When Co8Ru (I4/mmm) is calculated with MACE-MPA-0 (machine-learned potential), the compression modulus is 202 GPa. We ran PBEsol on CoFe2 (Cmcm) (remark: doubtful) and found that its compression modulus is 285 GPa. We ran MACE-MPA-0 (machine-learned potential) on intermetallic FeNi8Ag2 (C2/m) and found that its compression modulus is 164 GPa. We ran PBEsol on kesterite CZSiS (I-4) (lattice fixed to that of Cu2ZnGeS4) and found that its compression modulus is 77 GPa. We ran PET-OMat-S (machine-learned potential) on intermetallic RuPt3 (Pm-3m) and found that its compression modulus is 232 GPa. When intermetallic TaRu4Al3 (P4/mmm) is calculated with PET-OMAD-S (machine-learned potential), the compression modulus is 217 GPa. We ran r2SCAN on InMg3Pb2Pd2Ru (Amm2) (lattice fixed to that of Mg3RuPd2InGe2) and found that its compression modulus is 166 GPa. When intermetallic Au7Pt (I4/mmm) is calculated with EAM (force field), the compression modulus is 169 GPa. When V3Mo3Sb2 (R32) is calculated with SevenNet-l3i5 (machine-learned potential), the compression modulus is 189 GPa. We ran HSE06+D3(BJ) on the bismuth tantalum sulfide BiTaS4 (P2/m) and found that its compression modulus is 44 GPa. We ran PBEsol on intermetallic Ni5AgIn9 (P31m) and found that its compression modulus is 105 GPa. When NiAgPd2In2 (P3m1) is calculated with r2SCAN, the compression modulus is 136 GPa. When the potassium indium yttrium iodide K2InYI6 (R3) is calculated with PET-OMAD-S (machine-learned potential), the compression modulus is 12 GPa. When Hg3Se2Sn3Te4 (C2/m) (C2/m configuration, 50% heteroatomic pairs) is calculated with PET-OMAD-S (machine-learned potential), the compression modulus is 45 GPa. When AgCd2AlSe4 (I-42m) is calculated with PET-MAD-S 1.6+D3(BJ) (machine-learned potential), the compression modulus is 54 GPa. We ran SevenNet-l3i5 (machine-learned potential) on INaO2Sr2 (R-3m) (lattice fixed to that of Sr2AgO2I) and found that its compression modulus is 48 GPa. When LaCuAuGe2 (I-4m2) is calculated with HSE06, the compression modulus is 99 GPa. We ran PBEsol on the francium copper silver arsenide Fr3CuAg2As2 (C2/m) and found that its compression modulus is 22 GPa. When intermetallic RhCo5Ni4 (P3m1) is calculated with SevenNet-0 (machine-learned potential), the compression modulus is 212 GPa. When intermetallic V5WRu4 (P4/mmm) is calculated with r2SCAN, the compression modulus is 269 GPa. When intermetallic CrCu5 (C2/m) is calculated with SevenNet-0 (machine-learned potential), the compression modulus is 132 GPa. We ran PET-OMat-S (machine-learned potential) on TaV4Mo (Cmmm) and found that its compression modulus is 183 GPa. When C2Hf3NbSi2 (P-3m1) (P-3m1 configuration, 17% heteroatomic pairs) is calculated with PET-MAD-S 1.6 (machine-learned potential), the compression modulus is 160 GPa. We ran HSE06 on intermetallic MgZrPd2 (P4/mmm) (remark: doubtful) and found that its compression modulus is 94 GPa.